Simulation summary

Task: estimate the HSE06-D3(BJ)//r2SCAN+rVV10 result for the etch step (*O)SiF3 + SF4(g) → *OSF3 + SiF4(g) (SF4 breaking the last Si-O back bond; once the site has reacted with 2 HF) on OH-terminated amorphous SiO2 (4.1 OH nm⁻²) (Si site, reactant r(Si-F) = 1.56, 1.57, 1.57 Å and r(Si-O) = 1.60 Å, rupture of the 1.60 Å bond, A_cell = 1.45 nm²) (remark: not checked against measurements; a better way to the gas may need less; one patch of a glass that a learned potential made; one site of one small amorphous model; the surface is metastable, as it has a lower form).
Answer: desorption energy E_des of the volatile product 0.38 eV